Within HSE, Bi2MgS4 (No. 227) is found to have a theoretical band gap of 2.28 eV.
Within r2SCAN+rVV10, Tl2CaBr8 (No. 12) is found to have an energy above hull of 49 meV/atom, a cohesive energy of 2.70 eV/atom, a density of 4.77 g/cm³ and a formation energy with spin-orbit coupling of -0.989 eV/atom.